Simulation summary

Crystal, Symmetry, Functional, min. optical phonon freq. at Γ (imag. as negative) [cm⁻¹]
tetragonal NaAgCdGeO4, No. 82, GGA-PBEsol, 38.69
hexagonal BaNiZn, No. 194, MACE-MPA-0 (machine-learned potential), 57.24